Computed values

## monoclinic Fe₂(C₂O₄)(HPO₄)₂·4H₂O (P2₁/c)
r²SCAN+U+rVV10 results
formation energy: -1.53 eV/atom

## monoclinic In₄Au₅ (C2/m)
r2SCAN results
formation energy: -0.13 eV/atom